Simulation summary

Compound	Space group	Case	Method	Remark	Result
GaN	No. 186	Ni_Ga at a perfect a-type screw dislocation in the basal plane, Burgers vector 1/3⟨11-20⟩, line along ⟨11-20⟩, core structure: shuffle set, in the middle of a six-membered ring, one defect per 12.7 Å of line	r2SCAN	not checked against measurements	(+2/0) transition level above the bulk valence band maximum for the defect at the dislocation core 0.30 eV; (0/-1) transition level above the bulk valence band maximum for the defect at the dislocation core 1.02 eV; charge transition level ε(0/-1) in the bulk, relative to the VBM 1.52 eV
(0001)-oriented β-Si3N4 with surface concentrations of 6.0 × 10¹⁴ NH2/cm² and 6.0 × 10¹⁴ NH/cm²	-	C atom (in C8H21N3Ta; bonded to N and 3 C) of the adsorbed product of the step N-Ta(NtBu)(NEt2)2* + NH3 → N-Ta(NtBu)(NH2)(NEt2)* + HNEt2 (earlier: Ta(NtBu)(NEt2)3 binds at N-H and loses NEt2 as HNEt2), adsorption density 0.67 nm⁻²	PBEsol ΔSCF on r²SCAN+rVV10 geometries	not checked against measurements; the product may have lower forms	core-level C 1s binding-energy shift (relative to C bonded to N and 3 C in gaseous Ta(NtBu)(NEt2)3) -0.67 eV